According to DFT-r2SCAN, the neutral V(Zr) defect (site 1 of 2) in HfZr3N4 (hafnium zirconium nitride) (space group P-6m2, #187) (32-atom cell) has an avg. 1NN radial relaxation around the defect (+ outward, − inward) of 0.102 angstrom and a greatest distance moved by any host atom of 0.105 angstrom.
At the DFT-PBEsol level, a (100)-oriented surface of Rb2NiBr5 (rubidium nickel bromide) (space group I4mm, #107) (18.6 Å film) shows a net magnetic moment μ of 0.12 μB per atom.
At the r²SCAN+SOC level, the Pt(Pd) defect (site 1 of 5) in intermetallic Pd7Ag5 (space group Pmm2, #25) (1 in 21) shows a density of states within about 0.4 eV of the Fermi energy of 0.754 states/eV per atom.
According to DFT-HSE06, the Ge(Ti) defect in δ′-Ti2N (1 in 20) has a substitution energy E_sub of 3.97 eV.
According to r²SCAN+SOC, a (100)-oriented intermetallic Ag2Zn3Ga2 surface (space group C2/m, #12) (17.3 Å film) (remark: doubtful: it includes the strain energy of another functional's geometry) has a surface energy σ of 0.97 J/m².
According to DFT-r2SCAN, the In(Mg) defect in intermetallic Mg3Pd2AuGa3 (space group P-62m, #189) (1 in 9) has a substitution energy E_sub of 0.51 eV.
At the BEEF-vdW level, the neutral Si(Co) defect (site 2 of 2) in RuCo3Si8 (ruthenium cobalt silicide) (space group Fmmm, #69) (24-atom cell) shows a density of states within about 0.4 eV of the Fermi energy of 0.319 states/eV per atom.
According to RS-DDH, the neutral V(Rb) defect in CsRbTe (cesium rubidium telluride) (space group P4/nmm, #129) (24-atom cell) has a net spin magnetic moment per cell of 1 Bohr magnetons and a max. atomic spin moment ms of 0.197 Bohr magnetons.